Calculated properties

Within r2SCAN on r2SCAN+rVV10 geometries, one N2 molecule in amorphous La2Si2O7 (at one cell's lowest site, centred 2.74 Å from the nearest atom of the undisturbed glass, closest contact N to O 2.70 Å) (remark: not checked against measurements; a learned potential made the glass) is found to have an insertion energy (from the gas phase, negative when bound) of 0.09 eV.